Computed values

* the reaction Ru(dmbd)(CO)3* → Ru(CO)3* + dmbd* on Ru(10-15) precovered with 5.9 NH per nm², 1.69 nm² cell, dmbd: 2,3-dimethylbutadiene: harmonic transition-state theory on RPBE//rev-vdW-DF2 (remark: the layer rearranges into a higher form than its reference, and a lower one may exist; the search may have missed a lower arrangement of the layer; may be too fast, as any rise to the separated fragments isn't counted) decadic logarithm of the reactive sticking coefficient at 300 °C in the absence of blocking by the layer -8.9
* reaction Mo(CH2CHCH2)Cp(CO)2* → Mo(CH2CCH2)Cp(CO)2* + H* on Mo(321) precovered with 1.8 CH2CHCH2 per nm², 1.67 nm² cell: harmonic transition-state theory on RPBE//rev-vdW-DF2 (remark: the layer rearranges into a higher form than its reference, and a lower one may exist; the search may have missed a lower arrangement of the layer; may be too fast, as any rise to the separated fragments isn't counted) decadic logarithm of the reactive sticking coefficient at 300 °C in the absence of blocking by the layer -2.6
* dissociation of adsorbed CH3CH(CH3)OH into adsorbed CH3CH(CH2)OH and H on Rh(111) with 1.9 preadsorbed Cp ligands per nm², 1.57 nm² cell: harmonic transition-state theory on rev-vdW-DF2 (remark: this method missed its lab check on clean surfaces' barriers; any barrier to entering the layer is left out; may be too fast, as any rise to the separated fragments isn't counted) decadic logarithm of the reactive sticking coefficient at 300 °C in the absence of blocking by the layer -3.5
* HCHO(a) → CH2(a) + O(a) on Ir(111) precovered with 1.9 hexafluoroacetylacetonato ligands/nm², 1.61 nm² cell, hfac: hexafluoroacetylacetonate: harmonic transition-state theory on rev-vdW-DF2 (remark: this method missed its lab check on clean surfaces' barriers; any barrier to entering the layer is left out) decadic logarithm of the reactive sticking coefficient at 300 °C in the absence of blocking by the layer -5.8